Simulation summary

When TiVO4 (C2/m) is calculated with r2SCAN+U (remark: the magnetic order is undecided), the maximum local magnetic moment is 0.72 μB, the saturation magnetization is 0.17 T and the energy gain of the FM state over the most stable alternative spin configuration is 0.0 meV per magnetic atom.
When vanadium(II) oxide (Cmcm) is calculated with r2SCAN+U, the maximum local magnetic moment is 2.14 μB, the saturation magnetization is 0.00 T and the energy gain of the FM state over the most stable alternative spin configuration is -463 meV per magnetic atom.
When GdAlSiO (R-3m) is calculated with r2SCAN meta-GGA, the maximum local magnetic moment is 6.84 μB, the saturation magnetization is 0.00 T and the energy gain of the FM state over the most stable alternative spin configuration is -6 meV per magnetic atom.
When CuVMoO6 (C2) is calculated with r2SCAN meta-GGA, the maximum local magnetic moment is 0.41 μB and the saturation magnetization is 0.00 T.
We ran r2SCAN+U on chromium(III) tantalate (P-42_1m) and found that its maximum local magnetic moment is 2.45 μB, its saturation magnetization is 0.00 T and its energy gain of the FM state over the most stable alternative spin configuration is -1 meV per magnetic atom.
When Cu2MgCr4S8 (R-3m) is calculated with r2SCAN meta-GGA (remark: the magnetic order is undecided), the maximum local magnetic moment is 2.87 μB, the saturation magnetization is 0.55 T and the energy gain of the FM state over the most stable alternative spin configuration is 2 meV per magnetic atom.
We ran r2SCAN meta-GGA on TiMn3B4 (Pm) (remark: the magnetic order is undecided) and found that its maximum local magnetic moment is 2.57 μB, its saturation magnetization is 0.00 T, its abs((N_↑ − N_↓)/(N_↑ + N_↓)) at EF is 0.00 % and its energy gain of the FM state over the most stable alternative spin configuration is -1 meV per magnetic atom.
We ran r2SCAN+U on ferric niobate (Pmmn) and found that its maximum local magnetic moment is 4.00 μB, its saturation magnetization is 0.00 T and its energy gain of the FM state over the most stable alternative spin configuration is -88 meV per magnetic atom.